- Fe₂CoNi (Pmmm), +1% biaxial strain in the (001) plane: PET-OMat-S (machine-learned potential) E_strain -3.971 meV/atom, average in-plane stress (σxx + σyy)/2 (tensile > 0) -3.573 GPa
- CoAg (P6̄m2), -3% biaxial strain in the (11-20) plane: EAM (force field) E_strain 14.55 meV/atom, average in-plane stress (σxx + σyy)/2 (tensile > 0) -5.082 GPa